K6CrMoO7F4 in P3m1; DFT (r2SCAN); formation energy from the elements: -2.48 eV atom⁻¹
Mn4Ir2TlTe2 in I4/mmm; DFT (r2SCAN); highest magnetic moment on any atom: 3.90 Bohr magnetons; saturation magnetisation μ_0M_s: 0.00 T; abs((N_↑ − N_↓)/(N_↑ + N_↓)) at E_F: 0.0 %; ferromagnetic stabilization energy relative to the lowest competing magnetic order: -249.4 meV per magnetic atom
MnNiZn in P4/mmm; DFT (r2SCAN); highest magnetic moment on any atom: 3.82 Bohr magnetons; saturation magnetisation μ_0M_s: 0.00 T; abs((N_↑ − N_↓)/(N_↑ + N_↓)) at E_F: 0.0 %; ferromagnetic stabilization energy relative to the lowest competing magnetic order: -5 meV per magnetic atom
anti-Ruddlesden-Popper Ca4Sb2O; hybrid DFT (HSE06); calculated minimum vertical gap between the valence and conduction bands: 1.84 eV
L21 Co2MnAl; DFT (PBE); highest magnetic moment on any atom: 2.60 Bohr magnetons; saturation magnetisation μ_0M_s: 1.01 T; abs((N_↑ − N_↓)/(N_↑ + N_↓)) at E_F: 82 %; ferromagnetic stabilization energy relative to the lowest competing magnetic order: 84 meV per magnetic atom; vs experiment: saturation magnetisation = 0.988 T (bulk)
KCoO2 in I-42d; r²SCAN+U; crystal density: 3.65 g/cm³; decomposition energy (negative if stable): 18 meV per atom; vs experiment: KCoO2 (tetragonal, P4/nmm): density = 3.65 g/cm³ (powder, directly measured, not X-ray density)
KCaBi in P4/nmm; DFT (r2SCAN); average volume per atom: 40.8 Å3/atom
CrO in P4_2/mmc; DFT (r2SCAN); formation energy from the elements: -1.96 eV atom⁻¹
Ca9Sb2As4O2 in I4/m; r²SCAN+rVV10; misfit strain for the best symmetry-preserving match to Si(001): 0.0 %; minimum matching area on Si(001) within 2% lattice mismatch: 59 Å²; ε_misfit on Si(001) (best simple lattice match): 0.0 %
MnAs in P63/mmc; DFT (r2SCAN); highest magnetic moment on any atom: 3.96 Bohr magnetons; saturation magnetisation μ_0M_s: 1.29 T; abs((N_↑ − N_↓)/(N_↑ + N_↓)) at E_F: 49 %; ferromagnetic stabilization energy relative to the lowest competing magnetic order: 43 meV per magnetic atom; vs experiment: MnAs (NiAs type, P63/mmc): ordered moment = 2.7 μB (powder, for Mn, 293 K, magnetic form factor extrapolated to zero scattering vector, neutron diffraction); MnAs (hexagonal, P63/mmc): saturation magnetisation = 0.842 T
CoMnSe2 in I-42d; DFT (r2SCAN); formation energy from the elements: -0.62 eV atom⁻¹
KCo2S2 in I4/mmm; DFT (r2SCAN); average volume per atom: 18.4 Å3/atom